- the gas-phase ligand exchange SiH(CH3)3 + AlCl3 → SiHCl(CH3)2 + Al(CH3)Cl2: transition-state theory with Eckart tunneling on r2SCAN-D4//ωB97X-D3(BJ) (remark: not checked against measurements) log10 of the rate constant in cm³ molecule⁻¹ s⁻¹ (100 °C, high-pressure limit) -29.4, log10 of the rate constant in cm³ molecule⁻¹ s⁻¹ (200 °C, high-pressure limit) -26.3, log10 of the rate constant in cm³ molecule⁻¹ s⁻¹ (300 °C, high-pressure limit) -24.2, log10 of the rate constant in cm³ molecule⁻¹ s⁻¹ (400 °C, high-pressure limit) -22.8
- glassy InGaZnO4, O atom (neighbours Ga at 1.87 Å (which has 4 O), In at 2.16 Å (5 O), In at 2.21 Å (5 O), In at 2.36 Å (5 O); 2.32 Å from the defect) at interstitial H (charge -1; as H on metal; nearest metals In at 2.1 Å, In at 2.1 Å, Zn at 2.7 Å, Ga at 2.7 Å and In at 2.7 Å): LAK on r2SCAN geometries (remark: such values missed their lab check; a learned potential made the glass; usually not the lowest form at this charge) quadrupole coupling C_Q of ¹⁷O 1.92 MHz, field-gradient asymmetry η 0.47
- LuAu4 (I4/m, tetragonal), r2SCAN-relaxed structure: PBEsol + Boltzmann transport with a constant relaxation time (remark: the same calculation in r2SCAN missed its lab check on Hall coefficients for a constant mean free path) ordinary weak-field Hall coefficient at 295 K (negative if electron-like) (field along a) 1.60 ×10⁻¹⁰ m³/C, ordinary weak-field Hall coefficient at 295 K (negative if electron-like) (field along c) -0.984 ×10⁻¹⁰ m³/C, ordinary weak-field Hall coefficient at 295 K (negative if electron-like) (averaged over directions) 0.742 ×10⁻¹⁰ m³/C
- beta-Si3N4, Pt at an interstitial site (Pt_i), M_tot = 0 μ_B at q = 0, M_tot = 1 μ_B at q = -1: DD-r2SCAN (remark: one charge is never the lowest (negative U); such values missed their lab check) relaxation energy (charge 0, from the geometry of charge -1) 1.07 eV, Huang Rhys factor (charge 0, from the geometry of charge -1) 19, effective phonon energy (charge 0, along the 0/-1 configuration coordinate) 51 meV, relaxation energy (charge -1, from the geometry of charge 0) 1.11 eV, Huang Rhys factor (charge -1, from the geometry of charge 0) 19, effective phonon energy (charge -1, along the 0/-1 configuration coordinate) 51 meV
- F⁻-induced Si–H bond scission in the SiGe model cluster Si(GeH3)(SiH3)2–H in water, microsolvated by 3 extra waters, 1 mol/L etchant, associative route: PBE0-D3(BJ)/SMD//B3LYP-D4 (remark: this method missed its lab check) Gibbs energy barrier at 25 °C (largest rise from the reactants or any minimum reached first) 124.8 kJ/mol, log10 of the Eyring rate per bond in s⁻¹ (25 °C, 1 mol/L of etchant) -9.1
- aqueous cleavage of the Si-N bond of Si(OH)2-NH in the ring Si(OH)2NH(SiH2NH)2 (a cluster model of silicon nitride) by HF with H3O⁺, associative alternative to the most favorable pathway found, 1 M etchant as a preformed complex, 3 added explicit waters: ωB97M-V/SMD//B3LYP-D4 (remark: this method missed its lab check; rough, as a constrained structure stands in for a saddle; ωB97M-V's Si-N barriers are far below those from measured etch rates) Gibbs energy barrier at 25 °C (largest rise from the reactants or any minimum reached first) 21.6 kJ/mol
- a Si dangling bond (backed by two O and one Si) with B in place of the Si near the interface of SiO2 on Si(110), 1.4 Å into the amorphous SiO2 from interface 1: HISS (remark: one site in one model; shallow levels aren't counted) stable charge across the gap of Si 0.00 e
- initially bare (10-10) surface of GaN after replacing 1.0 N per nm² with 3 Cl each, reaction N(surface) + 3 HCl(g) → 3 Cl(surface) + NH3(g), surface unit cell of 0.99 nm²: rev-vdW-DF2//r2SCAN+rVV10 (remark: not checked against measurements) mean reaction energy (from zero up to this coverage) -4.16 eV
- In2O3 (Ia-3) with Lu on 3.12% of the In sites (9.5×10²⁰ cm⁻³), periodic array of neutral dopants, site beside 6 O, at the undoped r2SCAN lattice, site symmetry 2, no spin-orbit coupling: LAK on r2SCAN geometries (remark: the same calculation in HSE06 missed its lab check; another form is close in energy, and other methods may prefer it) calculated change in the band gap on doping (between the host-like band edges) 0.091 eV
- interstitial-site C at the 64° asymmetric boundary joining (8 -9 1 12) and (3 2 -5 -18) grain surfaces in Ru (hcp), MLIP stability rank 44/106 (rank 1 most stable), solute coverage 0.8 atoms/nm²: r2SCAN (remark: not checked against measurements) segregation energy from its most stable site in bulk Ru (negative if bound) -0.73 eV
- baddeleyite-type HfO2, complex of a N substitutional on O and an In substitutional on Hf (N_O–In_Hf), charge state +1, 3-fold coordinated O site, C1 symmetry: HSE06 at r2SCAN's lattice bond length N-O (at the defect) 1.383 Å
- loss of one H atom from adsorbed AlH3Cl to the Ir(111) surface, leaving AlH2Cl* and H*: optB88-vdW//rev-vdW-DF2 (remark: the same calculation in rev-vdW-DF2 missed its lab check; a bond is so stretched that an adsorbate may be little more than its pieces; no saddle was found on the path) energy of the proposed path's top above the adsorbed reactant 0.17 eV